Calculated properties

Calculations on a Ga atom (neighbours O at 1.83, 1.97, 1.99, 2.00, 2.08 and 2.26 Å; nearest metal Ga at 2.83 Å; 2.69 Å from the defect) at interstitial H (charge +1; as a hydroxyl; nearest metals Ga at 2.4 Å, Ga at 2.6 Å, Ga at 2.7 Å, In at 2.8 Å and In at 2.9 Å) in amorphous In-Ga oxide (In:Ga = 1:5) with HSE06 on r2SCAN geometries (remark: such values missed their lab check; a learned potential made the glass) yield a quadrupole coupling C_Q of ⁷¹Ga of 27.9 MHz and a field-gradient asymmetry η of 0.76.
Calculations on a Ga atom (bonded to 4 O; 4.00 Å from the defect) at interstitial H (charge -1; as a hydroxyl; nearest metals Ga at 2.4 Å, Zn at 2.5 Å, Zn at 2.5 Å, Zn at 2.7 Å and Zn at 2.7 Å) in amorphous oxide of Ga and Zn in the atomic ratio 1:2 with LAK on r2SCAN geometries (remark: such values missed their lab check; a learned potential made the glass; metals trap two of the electrons, and in HSE06 such forms are almost never as stable as charge +1; includes a lasting rearrangement of the glass) yield a quadrupole coupling C_Q of ⁷¹Ga of -20.7 MHz.
Calculations on a Ga atom (bonded to 4 O; 2.80 Å from the defect) at interstitial H (charge -1; as a hydroxyl; nearest metals Zn at 2.4 Å, Ga at 2.4 Å, Ga at 2.6 Å, Ga at 2.8 Å and Zn at 3.1 Å) in amorphous In-Ga-Zn oxide (In:Ga:Zn = 1:3:6) with r2SCAN meta-GGA (remark: such values missed their lab check; a learned potential made the glass; metals trap two of the electrons, and in HSE06 such forms are almost never as stable as charge +1) yield a quadrupole coupling C_Q of ⁷¹Ga of -18.5 MHz and a field-gradient asymmetry η of 0.35.
Calculations on a Ga atom (bonded to 4 O; to 5 O without the defect; 2.57 Å from the defect) at interstitial H (charge +1; as a hydroxyl; nearest metals Ga at 2.6 Å, Zn at 2.6 Å, In at 2.7 Å, In at 2.7 Å and In at 2.7 Å) in amorphous In-Ga-Zn oxide (In:Ga:Zn = 2:3:1) with r2SCAN meta-GGA (remark: such values missed their lab check; a learned potential made the glass; the structure isn't a minimum in HSE06; includes a lasting rearrangement of the glass) yield a quadrupole coupling C_Q of ⁷¹Ga of 31.9 MHz and a field-gradient asymmetry η of 0.19.
With HSE06 on r2SCAN geometries, we obtain for a Ga atom (bonded to 4 O; 3.74 Å from the defect) at an O vacancy holding two H (charge 0; as two H on metals; the missing O was bonded to 3 Ga; nearest metals Ga at 1.9 Å, Ga at 2.1 Å, Ga at 2.6 Å, Ga at 3.0 Å and Ga at 3.4 Å) in amorphous oxide of Ga and Zn in the atomic ratio 5:1 (remark: such values missed their lab check; a learned potential made the glass) a quadrupole coupling C_Q of ⁷¹Ga of -23.9 MHz.
Calculations on a Ga atom (bonded to 4 O; 2.56 Å from the defect) at interstitial H (charge -1; as a hydroxyl; nearest metals Ga at 2.3 Å, Ga at 2.6 Å, In at 2.6 Å, Ga at 2.6 Å and In at 2.7 Å) in amorphous oxide of In and Ga in the atomic ratio 1:1 with LAK on r2SCAN geometries (remark: such values missed their lab check; a learned potential made the glass; metals trap two of the electrons, and in HSE06 such forms are almost never as stable as charge +1; includes a lasting rearrangement of the glass) yield a quadrupole coupling C_Q of ⁷¹Ga of 19.9 MHz.
With r2SCAN with semicore states, we obtain for a Ga atom (bonded to 5 O at 1.87 to 2.03 Å) in amorphous oxide of In and Ga in the atomic ratio 2:1 (defect-free, quenched sample 5) (remark: such values missed their lab check; a learned potential made the glass) a quadrupole coupling C_Q of ⁷¹Ga of -22.2 MHz.
With HSE06 on r2SCAN geometries, we obtain for a Ga atom (bonded to 5 O; 2.58 Å from the defect) at an O vacancy (charge 0; the missing O was bonded to 1 In, 1 Ga and 1 Zn; nearest metals Zn at 1.5 Å, In at 1.6 Å, Ga at 2.6 Å, Ga at 3.3 Å and In at 3.7 Å) in amorphous InGaZnO4 (cooled at 3 K/ps) (remark: such values missed their lab check; a learned potential made the glass) a quadrupole coupling C_Q of ⁷¹Ga of 25.1 MHz.